otherwise H-covered Si(001)-2×1, strained by −3.0% in its plane, reaction Cl* + H* → HCl(g) (recombinative desorption) at the two atoms of one dimer (Si-Cl and Si-H), 2.22 nm² cell / transition-state theory on ωB97M-V//r2SCAN+rVV10 with a CCSD(T) cluster correction (remark: r2SCAN+rVV10 missed its lab check on barriers; the products lie above the transition state; the saddle may be that of another motion) / log10 k (k in s⁻¹) at 400 °C: -6.2 / log10 k (k in s⁻¹) at 600 °C: -1.4 / log10 k (k in s⁻¹) at 800 °C: 1.7 / log10 k (k in s⁻¹) at 1000 °C: 3.7
α-cristobalite SiO2(101) at a hydroxyl coverage of 4.9 nm⁻² (one OH per silanol Si), reaction O-GaMe2* + NH2 → O-GaMe(CH2)* + NH3 (hydrogen abstraction by a radical; following O-H* + GaMe3 → O-GaMe2* + CH4; the grafted Ga is bonded to one O and one OH of the surface), 1.63 nm² cell / transition-state theory on RPBE//r2SCAN+rVV10 (remark: not checked against measurements; a lower path may exist; depends by tenths of an eV on whether the radical is hydrogen-bonded; depends on whether the radical takes a hydrogen bond) / log10 k for the surface reaction of the adsorbed reactant (k in s⁻¹, 300 °C): 8.5
Si0.5Ge0.5(100)-(2×1), with one Cl on each dimer atom, etch step (*Ge)SiCl3 → *GeCl + SiCl2(g) (SiCl2 leaving; once the site has reacted with 2 Cl2), at the Si that starts bonded to Cl at 2.07, Cl at 2.07, Cl at 2.08, Cl at 2.69 and Ge at 2.55 Å, whose 2.07 Å bond breaks, whose 2.55 Å bond breaks, 1.22 nm² cell / transition-state theory on HSE06-D3(BJ)//r2SCAN+rVV10 (remark: r2SCAN+rVV10 missed its lab check on barriers; includes the strain of a crowded layer; one random arrangement of the alloy) / log₁₀ k at 25 °C (barrier crossing, k in s⁻¹): -6.3 / log₁₀ k at 250 °C (barrier crossing, k in s⁻¹): 2.1 / log₁₀ k at 600 °C (barrier crossing, k in s⁻¹): 6.6